Simulation summary

Within r²SCAN+D3(BJ), arsenic at the nitrogen position (site 3 of 7) in In3 N7 Sc4 (Imm2, orthorhombic) (1/14 substitution) is found to have a substitution energy E_sub of 3.74 eV.
Within BEEF-vdW, sulfur at the phosphorus position in filled skutterudite YRu₄P₁₂ (1/24 substitution) (remark: doubtful: it includes the strain energy of another functional's geometry) is found to have a substitution energy E_sub of -0.17 eV.